Calculated properties

SiO2 on Si0.5Ge0.5(001) strained to Si, Si dangling bond (backed by two Si and one Ge, a model of the Pb1 centre) with added F near the interface, 1.0 Å into the Si0.5Ge0.5 from interface 1 | HISS (remark: one site in one model; shallow levels aren't counted; a lower structure may be missing) | stable charge across the gap of Si0.5Ge0.5 0.00 e